First-principles data

Task: estimate the PBE+U result for Hg3Fe4O6F6 in I-42m.
Answer: a 9.063 Å and c 9.061 Å

Task: estimate the LAK result for NbTi2S6 in P-3m1 (at 3 GPa).
Answer: density of states N(E) averaged over approximately EF ± 0.2 eV 0.316 states/eV per atom

In experiments on LaAlO3 (perovskite, R-3c), the formation enthalpy is -1801.6 kJ/mol, or -3.7345 eV/atom (298 K).
Task: estimate the SevenNet-l3i5 (machine-learned potential) result for LaAlO3 in I4/mcm.
Answer: ΔEf -3.31 eV/atom

Q: What does DFT-PBEsol give for Zr3SiO8 in P2/m (cell parameters taken from Ti3SiO8) (remark: doubtful: a control may not isolate what it is meant to, or may not be quite as described)?
A: The conduction-band effective mass is 0.84 m_0.

Experimentally, Bi (A7, R-3m) has a shear modulus of 12.75 GPa (298 K). Experimentally, Bi (rhombohedral, R-3m) has a Young's modulus of 32 GPa.
Task: estimate the optB88-vdW result for simple cubic Bi in Pm-3m.
Answer: density of states at the Fermi level 0.575 states/eV per atom, G_VRH 18.40 GPa, Hill Young's modulus EH 48.88 GPa, C11 123.6 GPa, C12 9.27 GPa and C44 6.49 GPa

Task: estimate the GFN1-xTB (tight binding) result for Ga5PAs4 in Cm (remark: without LO-TO splitting).
Answer: ω_max(Γ) 308 cm⁻¹

Task: estimate the rev-vdW-DF2 result for BePbSSe in P3m1.
Answer: ΔEf -0.55 eV/atom

Task: estimate the GFN1-xTB (tight binding) result for AlB7P8 in P-6m2 (at 2 GPa).
Answer: volume per atom 15.9 Å³/atom

Task: estimate the MACE-MPA-0 (machine-learned potential) result for KLi2AuO2 in Ama2.
Answer: G_VRH 6.46 GPa, Hill Young's modulus EH 17.94 GPa, ω_max(Γ) of the simulation cell 781.1 cm⁻¹ and total-energy difference E − E(ordered I4mm) 128.2 meV/atom

Q: What does DFT (LDA) give for Ba2GaFeO4F2 in I4/mmm?
A: The crystal density is 6.684 g/cm³, the a is 5.488 Å and the average distance from the Fe site to its 6 nearest neighbors is 1.992 Å.

Task: estimate the DFT-PBE result for a sheet of CaSn3O4 (+2% biaxial strain in its plane).
Answer: mean NN distance 2.200 Å, thickness between the outermost atoms 2.187 Å, smallest first-neighbour distance of oxygen 2.129 Å and maximum first-shell bond length around oxygen 2.361 Å

Q: What does SevenNet-l3i5 (machine-learned potential) give for Fe4N in Pm-3m?
A: The longitudinal wave speed cL in a polycrystal is 8.939 km s⁻¹, the transverse elastic wave velocity in the polycrystal is 2.655 km s⁻¹ and the θD^el is 416.5 K.

Task: estimate the DFT-PBE result for Ni5Zn2Al3 in P4/mmm (+2% biaxial strain parallel to (100), zero out-of-plane strain).
Answer: mean NN distance 2.524 Å, smallest first-neighbour distance of zinc 2.550 Å and maximum first-shell bond length around zinc 3.046 Å

Task: estimate the DFT-PBE result for Nb2AsP in Imm2 (+1% axial strain in the [100] direction).
Answer: lowest q = 0 optical phonon frequency ν_opt (minus sign if imaginary) 152.8 cm⁻¹

Task: estimate the Stillinger-Weber (force field) result for Hg3STe2 in P3m1 (+0.75% axial strain in the [0001] direction).
Answer: E_strain 0.286 meV/atom and longitudinal stress in uniaxial tension (+) or compression (−) 0.400 GPa

Task: estimate the DFT-PBEsol result for CeLaSb2Te2 in P4mm.
Answer: net magnetic moment μ 0.10 μB per atom